First-principles data

- orthorhombic CuCd2MgO4 (Cmmm, orthorhombic): SCAN0 largest single-site spin moment (m_max) 0.752 μ_B
- orthorhombic BiAu2Sr2 (1 1 0) (Cmmm, orthorhombic), thickness t = 4.5 Å: HSE06 calculated energy gap 0.00 eV
- orthorhombic CuScSrTe3 (1 1 0) (Cmcm, orthorhombic), thickness t = 4.0 Å: r2SCAN IP 4.80 eV
- Hf2TiSi2 (P4/mbm): PBEsol average volume per atom 16.8 Å^3/atom
- cubic Ga2CoRu (1 1 0) (Fm-3m, cubic), thickness t = 4.1 Å: PBEsol+SOC magnetic moment 0.45 μ_B/atom
- trigonal Al2Ga3BAs6 (P3m1, trigonal): HSE06 calculated widest band gap in the vicinity of the Fermi level 0.795 eV, calculated energy gap between occupied and unoccupied states 0.795 eV
- orthorhombic Mo4WNb2 (1 0 0) (Fmm2, orthorhombic), thickness t = 6.3 Å: HSE06 vacuum work function 3.67 eV
- monoclinic strontium dialuminate (C2/c, monoclinic), Sb_Al (site 2 of 2), 1 of 16 replaced: r2SCAN+D3(BJ) substitutional energy 5.88 eV
- orthorhombic lithium peroxide (0 0 1) (Pnma, orthorhombic), thickness t = 15.4 Å: PBEsol surface formation energy 0.96 J/m²
- Y2RuFe3 (P63/mmc), (10-10) surface, 8.7 Å film: PBEsol+DMFT calculated energy gap 0.00 eV
- orthorhombic WNbS3Te (Pmm2, orthorhombic), Fe_W (6-fold site), x_Fe = 25%: HISS electronic density of states near the Fermi level (within about 0.4 eV) 0.217 states/eV per atom
- In4Se3S (Pmm2), neutral Li interstitial, 32-atom cell, from the pure elements: r2SCAN+D4 (remark: doubtful) formation energy -0.62 eV
- monoclinic Zn6Ag3Au2 (C2/m, monoclinic): PBEsol (remark: doubtful) electronic density of states near the Fermi level (within about 0.4 eV) 0.294 states/eV per atom
- YFeB (P4/nmm), (100) surface, 8.8 Å film: PBEsol magnetic moment 0.00 μ_B/atom
- FeCo4Al5 (P4/mmm): r2SCAN electronic density of states near the Fermi level (within about 0.4 eV) 0.441 states/eV per atom, near-E_F spin polarization -24.62 %, largest single-site spin moment (m_max) 0.531 μ_B
- monoclinic GaIn5Sb6 (P2, monoclinic): r2SCAN calculated energy gap between occupied and unoccupied states 0.025 eV